Calculated properties

Mg2Pb3S3Se2 (R3m) was studied in HISS+SOC, where its calculated VBM–CBM gap equals 0.86 eV.
Within rVV10, an atomically thin sheet of ordered GaTe0.375Se0.625 (Cm) (1L nanosheet) (remark: doubtful) is found to have an ionization energy of 5.72 eV.
the Li2SnO3(100) surface (Cmc2_1) (slab thickness = 10.1 Å) was studied in LDA, where its E_vac − E_CBM equals 4.25 eV.
the Hf2Ti4In2C(101) surface (I4/mmm) (slab thickness = 4.9 Å) was studied in HSE06, where its work function φ equals 3.82 eV.